optB88-vdW gives tetragonal MgNaAsO₄ in I4̄ (at 20 GPa) (remark: without LO-TO splitting) a maximum zone-center phonon frequency (no LO-TO splitting) of 802 1/cm. DFT (LDA) predicts that Si2GeSn in P-4m2 has a volume of 23.4 A^3/atom. DFT-r2SCAN gives β-gallium(III) oxide in C2/m (-3% biaxial strain in the (001) plane) a distance from gallium to the furthest atom in its first coordination sphere of 2.031 Å and a strain perpendicular to the (001) plane of 2.145 %. DFT-r2SCAN gives cubic CsPN₂ in Fd3̄m (remark: without LO-TO splitting) a maximum zone-center phonon frequency (no LO-TO splitting) of 1169 1/cm. PET-OMAD-S (machine-learned potential) predicts that half-Heusler IrTiAs (remark: without LO-TO splitting) has a maximum zone-center phonon frequency (no LO-TO splitting) of 251 1/cm. r²SCAN+rVV10 gives cubic InZnCaBa in F4̄3m a theoretical band gap of 0.00 eV. DFT-PBEsol predicts that tetragonal AgGdO in P4/nmm has an aggregate shear-wave velocity VS of 1.880 km/s and a θD from elastic constants of 237.8 K. DFT-PBEsol gives NaLiBF5 in C2/c a bulk modulus B0 of 28 GPa. PBEsol+DMFT gives niobium metal (Nb) a largest persistent d-electron local moment in the paramagnet of 0.147 μB, a maximum equal-time d-shell moment of 1.747 μB and a quasi-particle mass in units of the bare band mass of 1.121. DFT-PBEsol predicts that B20 AlPt in P2₁3 (+3.6% uniaxial strain along [111], other dimensions held) has a wavenumber of the lowest-lying optical phonon at the Brillouin zone centre (negative if imaginary) of 86.56 1/cm. DFT-r2SCAN gives MnCoTe in F-43m (-3% uniaxial strain along [111]) (remark: without LO-TO splitting) a maximum zone-center phonon frequency (no LO-TO splitting) of 259 1/cm. DFT-PBEsol predicts that trigonal Mo₂TiSiC₄ in P3m1 has a bulk modulus B0 of 210 GPa. vdW-DF3-opt1 gives MgZnPb2As4 in I-4 a volume of 27.9 A^3/atom. DFT-PBEsol gives cubic CuSrP in F4̄3m a heat of formation of -0.38 eV per atom. Hartree-Fock predicts that Ga4Se5S in Cm has a bulk modulus B0 of 20 GPa. DFT-r2SCAN gives tetragonal TaCsN₂ in I4̄2d a heat of formation of -1.16 eV per atom. DFT-r2SCAN predicts that CoNi5 in P-62m has an aggregate shear-wave velocity VS of 3.126 km/s and a θD from elastic constants of 475.6 K. DFT-PBEsol gives SrYSi in I4/mmm a D(E) averaged from about 0.2 eV below to about 0.2 eV above EF of 0.373 states/eV per atom, a G_Hill of 32.02 GPa, a VRH Young's modulus of 77.44 GPa, an elastic modulus C11 of 83.65 GPa, an elastic modulus C12 of 25.10 GPa and an elastic modulus C13 of 21.83 GPa. DFT-HSE06 gives orthorhombic Zn₇S₃Te₄ in Imm2 (+1.5% shear strain between [001] and [100]) a theoretical minimum direct band gap of 1.554 eV, a strain energy Es of 0.632 meV atom⁻¹ and a shear stress of 0.544 GPa. DFT-r2SCAN predicts that hexagonal Ga₃Cu₂Y in P6/mmm has a volumetric mass density of 7.290 g/cm3, a mean nearest-neighbour (NN) spacing of 2.613 Å, a cell length a of 5.260 Å, a cell length c of 4.041 Å and a mean Cu-site bond distance (CN = 6) of 2.528 Å. DFT-PBEsol gives rhombohedral ordered Ga₀.₃₇₅Al₀.₆₂₅As₀.₅P₀.₅ in R3m a heat of formation of -0.45 eV per atom. PBEsol+DMFT gives tetragonal VTa₅ in P4/mmm (-3% uniaxial strain along [110]) a largest persistent d-electron local moment in the paramagnet of 0.561 μB, a maximum equal-time d-shell moment of 1.920 μB and a quasi-particle mass in units of the bare band mass of 1.147. MACE-MPA-0 (machine-learned potential) gives trigonal AlGa₂N₂As in P3m1 a wavenumber of the lowest-lying optical phonon at the Brillouin zone centre (negative if imaginary) of 69.94 1/cm. vdW-DF-cx predicts that tetragonal Zn₂NiRh in P4/mmm has a volume of 12.5 A^3/atom.